tellurite (O2Te), -1.5% isotropic strain within the (001) plane; r2SCAN+D3(BJ); m_e* 0.50 mₑ
BaLa2MgS5 (I4/mcm), +2% uniaxial strain along [110]; r²SCAN; m_e* 0.55 mₑ
monoclinic In2O3 (C2/m), P = 2 GPa; PBEsol; m_e* 0.12 mₑ; vs measured: In2O3 (cubic, Ia-3) at ambient pressure: electron mass = 0.3 m_e
cubic HfKO6TiY (F-43m), at the lattice parameters of KLaHfTiO6; HSE06; m_e* 0.53 mₑ
tetragonal Cd2Pb3S5 (I4/mmm); HSE06 (remark: doubtful); m_e* 0.27 mₑ
monoclinic Mg3N4PbSr (Cm), +3% [001] uniaxial strain, lateral dimensions fixed; PBEsol (remark: doubtful: the gap is so narrow that the bands may be inverted); m_e* 0.10 mₑ
tetragonal F2GaH4La (I4/mmm); PBEsol; m_e* 0.94 mₑ
rhombohedral Cd6S2Se5Zn (R3m), -2.4% isotropic strain within the (0001) plane; PBEsol; m_e* 0.07 mₑ
cinnabar-type HgSe (P3221), +3.6% shear, axes [11-20] and [1-100]; r2SCAN+rVV10; m_e* 0.62 mₑ; vs measured: unstrained HgSe (zinc blende, F-43m): electron mass = 0.03 m_e
trigonal CSi (P3m1); LDA; m_e* 0.34 mₑ; vs measured: CSi (phase not stated): electron mass = 0.6 m_e (mean value)
CB4Cl6O (R3m), at 1.5 GPa; HSE06+D3 (remark: doubtful: the result may have an error that comes from the set-up or the analysis); m_e* 1.87 mₑ
monoclinic AgMnNaTe2 (Cm), P = 1 GPa; r²SCAN; m_e* 1.10 mₑ
tetragonal C4N4NiZn (P42/mcm), P = 3 GPa; SCAN+rVV10; m_e* 1.59 mₑ
monoclinic C5H5FAtN (P21/m); HSE06+D3 (remark: doubtful); m_e* 2.17 mₑ
K2BaIrO4 (I-4m2); PBEsol; m_e* 2.42 mₑ
rhombohedral BeMg3S2Se2 (R3m), ε_biax = -2.25% in the (10-10) plane, all other strains zero; TASK (remark: doubtful); m_e* 0.42 mₑ